Computed values

Task: estimate the r2SCAN with a full core hole result for an O atom (neighbours Ga at 1.90 Å (which has 4 O), Ga at 1.98 Å (5 O), In at 2.20 Å (5 O), In at 2.23 Å (5 O); 2.24 Å from the defect) at an O vacancy (charge +2; the missing O was bonded to 3 In; nearest metals In at 1.9 Å, In at 2.3 Å, In at 2.3 Å, Ga at 3.0 Å and Ga at 3.5 Å) in amorphous InGaZnO4 (cooled at 3 K/ps) (1 eV broadening, energy scale calibrated to ZnO's measured peak) (remark: not checked against measurements; a learned potential made the glass).
Answer: peak absorption cross section at the oxygen K edge (1st peak out of 2) 1.17 Mb and maximum cross-section σ_max of O K-edge absorption peak 2 of 2 0.92 Mb